## thermal atomic layer deposition of PtSi on the silicon-terminated PtSi(011) surface (lattice parameters b < a < c) from Pt(CH<sub>2</sub>CHCH<sub>2</sub>)<sub>2</sub> followed by Si<sub>2</sub>Cl<sub>6</sub> and then H<sub>2</sub>, doses: 10 Pa for 2 s then 100 Pa for 10 s then 100 Pa for 10 s, with 5 s purges
a mean-field microkinetic model on rev-vdW-DF2 (worse than guessing on published processes) results
remark: this model missed its lab check; growth from the precursor alone may be false; the model has no sink for the precursor's carbon, so any that stays limits growth; saturation is unsure, as dense layers rebuild the surface; self-limited growth, off the film's composition, with solid C favoured; not yet steady
net Pt growth per cycle (200 °C): 0.59 atoms/nm²
net Si growth per cycle (200 °C): 0.00 atoms/nm²